First-principles data

* Sc$_3$Co$_7$Ga$_2$ (R$\bar{3}$m, no. 166): r2SCAN nearest neighbours (Co–Co) 2.38 Å, nearest neighbours (Co–Ga) 2.43 Å, nearest neighbours (Sc–Co) 2.80 Å, nearest neighbours (Sc–Ga) 2.88 Å
* TaCoIr (P63/mmc): r2SCAN nearest neighbours (Ta–Co) 2.45 Å, nearest neighbours (Ir–Ir) 2.67 Å
* YMnS$_3$ (Pnma, no. 62): r2SCAN nearest neighbours (Mn–S) 2.32 Å, nearest neighbours (Y–S) 2.80 Å
* Cu$_5$O$_4$(PO$_4$)$_2$ (P2$_1$/c, no. 14): r2SCAN nearest neighbours (P–O) 1.50 Å, nearest neighbours (Cu–O) 1.83 Å
* KCoC4O4 (C2/c): r2SCAN nearest neighbours (C–O) 1.15 Å, nearest neighbours (Co–C) 1.73 Å, nearest neighbours (K–O) 2.75 Å
* MgCo$_4$Ge$_6$ (I$\bar{4}$2m, no. 121): r2SCAN nearest neighbours (Co–Ge) 2.28 Å, nearest neighbours (Mg–Co) 2.84 Å
* Ca$_3$MgAu$_2$ (Immm, no. 71): r2SCAN nearest neighbours (Ca–Au) 2.98 Å, nearest neighbours (Mg–Au) 3.09 Å
* C$_{17}$H$_{14}$AgClN$_2$O$_5$ (P2$_1$/m, no. 11): r2SCAN+rVV10 nearest neighbours (C–H) 1.08 Å, nearest neighbours (C–C) 1.22 Å, nearest neighbours (C–O) 1.22 Å, nearest neighbours (C–N) 1.34 Å, nearest neighbours (O–Cl) 1.45 Å, nearest neighbours (Ag–N) 2.15 Å
* NbMnB$_4$ (Pbam, no. 55): r2SCAN nearest neighbours (B–B) 1.66 Å, nearest neighbours (Mn–B) 2.14 Å, nearest neighbours (Nb–B) 2.43 Å
* La$_4$ZrAs$_5$ (I4, no. 79): r2SCAN+rVV10 nearest neighbours (Zr–As) 2.82 Å, nearest neighbours (La–As) 2.99 Å
* ScPt$_3$Ga$_3$ (R$\bar{3}$, no. 148): r2SCAN nearest neighbours (Pt–Ga) 2.53 Å, nearest neighbours (Sc–Pt) 2.75 Å
* Sr$_{12}$Mn$_6$O$_{23}$ (P$\bar{1}$, no. 2): r2SCAN+U nearest neighbours (Mn–O) 1.86 Å, nearest neighbours (Sr–O) 2.44 Å
* Ca$_6$IrSb$_2$ (P$\bar{6}$2m, no. 189): r2SCAN+rVV10 nearest neighbours (Ca–Ir) 2.98 Å, nearest neighbours (Ca–Sb) 3.17 Å
* GdScV$_2$O$_8$ (I$\bar{4}$m2, no. 119): r2SCAN nearest neighbours (V–O) 1.70 Å, nearest neighbours (Sc–O) 2.22 Å, nearest neighbours (Gd–O) 2.28 Å
* C$_{16}$H$_{14}$N$_2$O$_4$S (P$\bar{1}$, no. 2): r2SCAN+rVV10 nearest neighbours (H–N) 1.02 Å, nearest neighbours (C–H) 1.08 Å, nearest neighbours (C–O) 1.21 Å, nearest neighbours (C–C) 1.38 Å, nearest neighbours (C–N) 1.39 Å, nearest neighbours (O–S) 1.44 Å
* K6PuO6 (R-3): r2SCAN nearest neighbours (Pu–O) 2.10 Å, nearest neighbours (K–O) 2.62 Å
* C$_9$H$_{14}$BrCl$_3$ (P$\bar{1}$, no. 2): r2SCAN+rVV10 nearest neighbours (C–H) 1.09 Å, nearest neighbours (C–C) 1.51 Å, nearest neighbours (C–Cl) 1.79 Å, nearest neighbours (C–Br) 2.01 Å
* RbSrIrH$_6$ (F$\bar{4}$3m, no. 216): r2SCAN nearest neighbours (Ir–H) 1.68 Å, nearest neighbours (Rb–H) 2.82 Å, nearest neighbours (Sr–H) 2.82 Å
* MgFe$_4$(PO$_4$)$_4$ (P$\bar{1}$, no. 2): r2SCAN+U nearest neighbours (P–O) 1.52 Å, nearest neighbours (Fe–O) 1.87 Å, nearest neighbours (Mg–O) 2.06 Å
* Hf$_6$MnIr$_5$ (Immm, no. 71): r2SCAN nearest neighbours (Hf–Ir) 2.71 Å, nearest neighbours (Hf–Mn) 2.80 Å
* Y$_2$RhIrAl (Imm2, no. 44): r2SCAN nearest neighbours (Ir–Al) 2.52 Å, nearest neighbours (Rh–Al) 2.53 Å, nearest neighbours (Y–Rh) 2.95 Å
* Y3Ga4Ge2 (C2/m): r2SCAN nearest neighbours (Ga–Ga) 2.42 Å, nearest neighbours (Ga–Ge) 2.45 Å, nearest neighbours (Y–Ga) 2.98 Å
* NdNi₂Sn₂ (P4/nmm): r2SCAN nearest neighbours (Ni–Sn) 2.51 Å, nearest neighbours (Nd–Ni) 3.27 Å
* Ca2GaAl (P4/mmm): r2SCAN nearest neighbours (Ca–Ga) 3.16 Å, nearest neighbours (Ca–Al) 3.22 Å